First-principles data

H₂O adsorbed on Ir(111) precovered with hexafluoroacetylacetonate at 1.9 per nm², 1.61 nm² cell, hfac: hexafluoroacetylacetonate | optB88-vdW//rev-vdW-DF2 (remark: the same calculation in rev-vdW-DF2 missed its lab check on clean surfaces; the layer rearranges into a higher form than its reference, and a lower one may exist) | binding energy to the surface (negative if bound): -0.86 eV